Simulation summary

Compound & Space group & System & Functional & Remark & Result \\
\hline
Hf2ZrC2N(11-20) slab & #164 & 9.8 Å thick & HSE06 hybrid DFT & doubtful: it includes the strain energy of another functional's geometry & surface energy γ 3.6 J m-2 \\
InAl3N4 & Cmmm & Cd substituting for In, 1 in 4 & B3PW91 & doubtful: the k-mesh, or the interpolation on it, may be too coarse & calculated widest gap in the density of states around E_F 3.153 eV; net spin magnetisation per cell 0.997 Bohr magnetons; largest on-site spin moment 0.121 Bohr magnetons \\
Pb5MgTeSe3S2 & #107 & - & HSE06 hybrid DFT & - & formation energy -0.6 eV/atom \\
Zr3Pt2AuAl3 & P-62m & (10-10) surface, 5.9 Å film & DFT-LDA & doubtful: it includes the strain energy of another functional's geometry & surface energy γ 2.4 J m-2 \\
FeSi-type PdAl & - & Sn_Al defect, 1-in-16 replacement & OFR2 & doubtful: it includes the strain energy of another functional's geometry & substitutional energy 1.0 eV \\
InTiF5 & #44 & - & GGA-PBEsol & doubtful & average electron effective mass 3.18 m₀ \\
Sn6Se4S & C2 & - & r2SCAN meta-GGA & - & formation energy -0.3 eV/atom \\
FeGeOSe & #29 & 2D slab, 1-layer slab & BEEF-vdW & not the ground state & largest on-site spin moment 3.457 Bohr magnetons \\
InGa4AsSb4(11-20) slab & #160 & 6.5 Å thick & HSE06 hybrid DFT & - & E_vac − E_CBM 4.4 eV \\
LaRhNiSi2 & P4/nmm & (100) surface, 8.2 Å film & WC & doubtful: it includes the strain energy of another functional's geometry & surface energy γ 1.7 J m-2 \\
CrB-type manganese monoboride(001) slab & - & 4.4 Å thick & DFT-LDA & - & DOS within ~0.2 eV of E_F 0.526 states/eV per atom; degree of spin polarisation around E_F -31.64 %; largest on-site spin moment 3.021 Bohr magnetons \\
CaMg5P4 & P-3m1 & neutral P vacancy (next to 7 Mg), 40-atom cell & GGA-PBEsol & doubtful & net spin magnetisation per cell 0.978 Bohr magnetons \\
HgZn4STe4 & #44 & - & DFT-LDA & - & harmonic mean of the directional hole effective masses 0.131 m₀ \\
TaReS4 & #2 & Br_S defect (site 3 of 4), 1-in-24 replacement & MGGAC & - & DOS within ~0.4 eV of E_F 0.227 states/eV per atom \\
Ir3CuZn4(100) slab & #139 & 10.5 Å thick & r2SCAN+SOC & - & vacuum work function 5.0 eV \\
SrMg2O3(100) slab & #71 & 5.0 Å thick & HSE06 hybrid DFT & - & calculated minimum direct band gap 2.725 eV \\
SrGd2O4 & #227 & neutral V_Gd defect, supercell of 28 atoms & r2SCAN meta-GGA & - & net spin magnetisation per cell 46 Bohr magnetons; largest on-site spin moment 6.912 Bohr magnetons \\
Y2CoAl(110) slab & #123 & 4.8 Å thick & r2SCAN meta-GGA & doubtful & degree of spin polarisation around E_F -65.36 % \\
YIr3B2 & P6/mmm & - & PET-OMat-S (machine-learned potential) & - & isotropic shear modulus μ (Hill approximation) 113.5 GPa; modulus of elasticity (Hill average) 295.1 GPa; C11 426.0 GPa; C12 115.0 GPa; C13 208.4 GPa; C33 300.7 GPa \\
Fe2Zr3Si4 & #12 & Ti_Zr defect (13-fold site), 1-in-9 replacement & HISS+SOC & - & DOS within ~0.4 eV of E_F 0.295 states/eV per atom \\
Fe2PtNiN & #123 & Pd_Ni defect, 1-in-6 replacement & r2SCAN meta-GGA & - & lattice parameter along the a axis 3.855 angstrom; cell parameter along the c axis 3.848 angstrom; avg. dopant–NN distance (2 neighbors) 2.064 angstrom; lattice volume change on a per-atom basis 1.625 % \\
mitrofanovite Pt3Te4 & - & Se_Te defect (site 1 of 2), 1-in-16 replacement & r2SCAN+D3(BJ)-ATM & - & DOS within ~0.4 eV of E_F 0.312 states/eV per atom \\
HfRh3Ge2 & #194 & neutral Rh_i defect, 36-atom cell, chemical potentials of the pure elements & HSE06 hybrid DFT & doubtful: it includes the strain energy of another functional's geometry & formation energy E_f 1.5 eV \\
Ta4Mo3(100) slab & #12 & 15.2 Å thick & SevenNet-l3i5 (machine-learned potential) & - & surface energy γ 2.4 J m-2 \\